compound  symmetry  system  functional  remark  substitution energy [eV]
Ge5Si7  No. 115  Al at the Si position (site 1 of 4), 1 in 28  DFT (LDA)  -  0.44
Ga2NP  No. 8  Si at the Ga position (site 1 of 6), 1 in 12  PET-MAD-S 1.6 (machine-learned potential)  -  0.24
SnBiSe  No. 156  In at the Bi position (next to 3 Bi and 3 Se), 1 in 8  PET-OMAD-S (machine-learned potential)  doubtful: it includes the strain energy of another functional's geometry  0.02
Ag4CdGe2S7  No. 9  Zn at the Ge position (site 2 of 2), 1 in 4  DFT-PBEsol  -  0.62
cubic dimagnesium silicide  -  Ga at the Mg position, 1 in 16  DFT (r2SCAN)  doubtful  0.87
Ag6Al5  No. 8  Pb at the Al position (next to 4 Ag and 8 Al), 1 in 15  r2SCAN-L  doubtful: it includes the strain energy of another functional's geometry  1.23
tetragonal perovskite lead titanium oxide  -  Mg at the Ti position, 1 in 8  hybrid DFT (HSE06)  doubtful: it includes the strain energy of another functional's geometry  6.46
PtZn2Al  No. 194  Si at the Al position, 1 in 8  AM05  doubtful: it includes the strain energy of another functional's geometry  0.27
TaW6Mo  P4/mmm  Zr substituting for Ta, 1 in 4  SevenNet-l3i5 (machine-learned potential)  -  0.45
Ti6AuGa5  No. 71  Ta at the Ti position (next to 2 Au, 6 Ga and 4 Ti), 1 in 18  PET-OMat-S (machine-learned potential)  -  0.62
AuSiAs  No. 1  Sn at the Si position (site 2 of 2), 1 in 12  DFT-PBEsol  -  0.38
Sc2PdCuAl4  Amm2  Zr substituting for Sc (next to 10 Al and 3 Cu), 1 in 8  DFT-PBEsol  -  0.13